Imidazole adsorbed on a-HfO₂ (6.7 OH/nm²) (1.19 nm² cell) was studied in r2SCAN+rVV10 (remark: one patch of a glass that a learned potential made), where its closest approach of the molecule's N to any surface Hf atom equals 2.44 Å, its closest approach of the molecule's H to any surface O atom equals 2.22 Å and its net Bader charge on the adsorbed molecule equals 0.05 e.